optB86b-vdW run on maldonite (BiAu2), neutral missing gold atom, 24-atom cell (remark: doubtful) finished: density of states within about 0.4 eV of the Fermi energy = 0.288 states/eV per atom
PBE+D3(BJ) run on MoTiS4 (space group P-6m2, #187), bismuth dopant on a sulfur site (next to 3 Ti), 1 in 16 finished: density of states within about 0.4 eV of the Fermi energy = 0.297 states/eV per atom
PBEsol run on HfVO4 (space group Cmmm) (remark: doubtful) finished: density of states within about 0.4 eV of the Fermi energy = 0.443 states/eV per atom, spin polarization around the Fermi energy = 98.01 %
WC run on rutile WO2 (space group P42/mnm) (remark: doubtful) finished: density of states within about 0.4 eV of the Fermi energy = 0.291 states/eV per atom
PBE run on PdCo3Si8 (space group Cmmm) finished: density of states within about 0.4 eV of the Fermi energy = 0.264 states/eV per atom
PBEsol run on NbScSi4 (space group I4/mmm, #139), molybdenum dopant on a niobium site, 1 in 4 finished: density of states within about 0.4 eV of the Fermi energy = 0.556 states/eV per atom
r2SCAN run on Ni3Fe6Ru2Ir (space group Cmmm, #65) (remark: doubtful: the average over energy may be far from the value at the Fermi level itself, and can even change the other way) finished: density of states within about 0.4 eV of the Fermi energy = 0.956 states/eV per atom, spin polarization around the Fermi energy = -33.01 %
PBEsol run on Nb3HfN4 (space group Imm2, #44) finished: density of states within about 0.4 eV of the Fermi energy = 0.311 states/eV per atom
LDA run on WAs (space group P63mc), (10-10) surface, 7.9 Å film (remark: doubtful) finished: density of states within about 0.4 eV of the Fermi energy = 0.860 states/eV per atom
PBE run on Zr (space group Cmcm), Ca substituting for Zr, under -1.5% of biaxial strain in the (10-10) plane, 12.5% Ca (remark: doubtful: the average over energy may be far from the value at the Fermi level itself, and can even change the other way) finished: density of states within about 0.4 eV of the Fermi energy = 1.145 states/eV per atom
PBE run on TaWMo3P5 (space group P3m1) finished: density of states within about 0.4 eV of the Fermi energy = 0.392 states/eV per atom
PBE run on zirconium disilicide (space group Fddd, #70), neutral interstitial nitrogen, 36-atom cell finished: density of states within about 0.4 eV of the Fermi energy = 0.324 states/eV per atom
r2SCAN run on MoHfSi2C4 (space group P3m1, #156), neutral missing carbon atom (next to 1 Mo and 3 Si), 32-atom cell (remark: doubtful) finished: density of states within about 0.4 eV of the Fermi energy = 0.189 states/eV per atom
r2SCAN run on CuCo2 (space group P-3m1, #164), zinc dopant on a cobalt site, 1 in 18 finished: density of states within about 0.4 eV of the Fermi energy = 0.666 states/eV per atom, spin polarization around the Fermi energy = -60.12 %, net spin magnetization integrated over the cell = 29.6 Bohr magnetons, maximum local spin moment = 1.812 Bohr magnetons
PBE run on Be8Cu2MgCd (space group P-4m2), Pd substituting for Cu, 1 in 8 (remark: doubtful) finished: density of states within about 0.4 eV of the Fermi energy = 0.152 states/eV per atom
vdW-DF run on Al6Tl6Mg17 (space group C2, #5), neutral missing thallium atom (next to 1 Al, 9 Mg and 2 Tl), 29-atom cell finished: density of states within about 0.4 eV of the Fermi energy = 0.364 states/eV per atom
PBEsol run on cubic Laves phase Pd2Sr (space group Fd-3m, #227), silver dopant on a palladium site, 1 in 16 finished: density of states within about 0.4 eV of the Fermi energy = 0.450 states/eV per atom
RPBE run on TlCsBr3 (space group Pm-3m, #221) finished: density of states within about 0.4 eV of the Fermi energy = 0.237 states/eV per atom
PBEsol run on Co7Fe (space group P4/mmm, #123), gold dopant on a cobalt site (site 2 of 4), 3.57% Au finished: density of states within about 0.4 eV of the Fermi energy = 1.151 states/eV per atom, spin polarization around the Fermi energy = -53.36 %, net spin magnetization integrated over the cell = 53.18 Bohr magnetons, maximum local spin moment = 2.540 Bohr magnetons
r²SCAN+rVV10 run on ThRu2Ge2 (space group I4/mmm), As substituting for Ge, 1 in 10 finished: density of states within about 0.4 eV of the Fermi energy = 0.422 states/eV per atom
PBEsol run on NbTi (space group Cmmm, #65), neutral titanium on the niobium site, 32-atom cell finished: density of states within about 0.4 eV of the Fermi energy = 1.715 states/eV per atom
rev-vdW-DF2 run on WTaSe2Te2 (space group P3m1, #156), bismuth dopant on a selenium site (next to 3 Ta), under +2% of biaxial strain in the (0001) plane, 1 in 8 finished: density of states within about 0.4 eV of the Fermi energy = 0.422 states/eV per atom
PBEsol run on CdCoAs (space group P4/nmm, #129) finished: density of states within about 0.4 eV of the Fermi energy = 0.621 states/eV per atom, spin polarization around the Fermi energy = -11.50 %, maximum local spin moment = 0.659 Bohr magnetons
PBEsol run on L12 MnNi3 (space group Pm-3m, #221), gallium dopant on a manganese site, 1 in 8 finished: density of states within about 0.4 eV of the Fermi energy = 1.018 states/eV per atom, spin polarization around the Fermi energy = 10.41 %, net spin magnetization integrated over the cell = 32.64 Bohr magnetons, maximum local spin moment = 3.088 Bohr magnetons
PBE run on B2 NiAl (space group Pm-3m) finished: density of states within about 0.4 eV of the Fermi energy = 0.430 states/eV per atom
rev-vdW-DF2 run on zirconium sulfocarbide MAX phase (space group P6_3/mmc, #194), neutral missing carbon atom, 32-atom cell (remark: doubtful) finished: density of states within about 0.4 eV of the Fermi energy = 0.348 states/eV per atom
r²SCAN+rVV10 run on AlMoB MAB phase (space group Cmcm, #63) finished: density of states within about 0.4 eV of the Fermi energy = 0.209 states/eV per atom
GFN1-xTB (tight binding) run on platinum(IV) selenide, antimony dopant on a selenium site in a sheet, 4.17% Sb finished: density of states within about 0.4 eV of the Fermi energy = 0.179 states/eV per atom
PBE run on ZrCo2Si2 (space group I4/mmm, #139), manganese dopant on a cobalt site, 1 in 10 finished: density of states within about 0.4 eV of the Fermi energy = 0.635 states/eV per atom
r²SCAN+rVV10 run on ZrHf2Se3Te3 (space group Cm, #8), arsenic dopant on a tellurium site (next to 3 Hf), 16.7% As finished: density of states within about 0.4 eV of the Fermi energy = 0.203 states/eV per atom
LAK run on Mo3TiN4 (space group P-3m1, #164), boron dopant on a nitrogen site (next to 3 Mo and 3 Ti), under +2% of biaxial strain in the (0001) plane, 25% B finished: density of states within about 0.4 eV of the Fermi energy = 0.399 states/eV per atom
PBE run on ordered Sn0.375Si0.125Ge0.5 (space group P-43m, #215), aluminum dopant on a tin site, 1 in 12 (remark: doubtful) finished: density of states within about 0.4 eV of the Fermi energy = 0.134 states/eV per atom